Computed values

[HSE06 on r2SCAN geometries] amorphous InGaZnO4 cooled from the melt at 3 K/ps, O atom (bonded to 1 In and 3 Zn; 3.75 Å from the defect) at an O vacancy holding two H (charge 0; as two H on metals; the missing O was bonded to 3 In and 1 Zn; nearest metals Zn at 1.9 Å, In at 2.2 Å, In at 2.2 Å, In at 2.3 Å and Ga at 3.1 Å) (remark: such values missed their lab check; a learned potential made the glass): NQCC C_Q for ¹⁷O = -2.32 MHz